{"formula": "Hf2MnRh", "sg": "No. 123", "case": "-1.6% uniaxial strain along [110]", "xc": "DFT (r2SCAN)", "wavenumber of the lowest-lying optical phonon at the Brillouin zone centre (negative if imaginary) [cm⁻¹]": 82.83}
{"formula": "ScGaAl2N4", "sg": "No. 65", "case": "+2.4% uniaxial strain along [100]", "xc": "rSCAN", "calculated minimum direct band gap [eV]": 2.582}
{"formula": "TlInSe2O6F2", "sg": "No. 6", "xc": "hybrid DFT (HSE06)", "mh* (harmonic average over directions) [mₑ]": 1.427, "ω_max(Γ) of the simulation cell [cm⁻¹]": 880.1}
{"formula": "CdGaAsSe", "sg": "No. 160", "case": "on the lattice of CdGaAsS", "xc": "DFT (r2SCAN)", "remark": "without LO-TO splitting", "maximum zone-center phonon frequency (no LO-TO splitting) [cm⁻¹]": 268}
{"formula": "CuCrSe2", "sg": "No. 160", "xc": "PBEsol+SOC", "near-Fermi-level density of states (DOS, window half-width ≈ 0.2 eV) [states/eV per atom]": 0.179, "max. atomic spin moment ms [μB]": 2.982, "maximum absolute local orbital moment [μB]": 0.004}
{"formula": "L21 MnCo2Ti", "xc": "DFT (r2SCAN)", "remark": "doubtful", "crystallographic density Dx [g/cm³]": 7.327, "average nearest-neighbor distance [angstrom]": 2.532, "lattice parameter a [angstrom]": 5.848, "mean Ti-site bond distance (CN = 8) [angstrom]": 2.532}
{"formula": "YRhTe", "sg": "F-43m", "case": "on the lattice of ScRhTe", "xc": "DFT (PBEsol)", "calculated minimum direct band gap [eV]": 1.034}
{"formula": "In5As4Sb", "sg": "R3m", "case": "at 0.5 GPa", "xc": "hybrid DFT (HSE06)", "volume [Å³ per atom]": 29.5}